ωB97X-D3(BJ) predicts that the gas-phase abstraction ScBr3 + SiCl3 → ScBr2 + SiBrCl3 has a Si-Br distance (new bond, second product) of 2.18 Å, a Mayer bond order of the new Si-Br bond in the second product of 1.25 and a charge on the silicon centre in the second product by Hirshfeld partitioning of 0.32 e.
ωB97X-D3(BJ) gives the TS of the ligand exchange WBr5(g) + SiH2I2(g) → WBr4I(g) + SiH2BrI(g) (reaction path with spin multiplicity 2) a length of the forming Si–Br bond of 2.45 Å and a Mayer bond order of the incipient Si···Br bond of 0.73.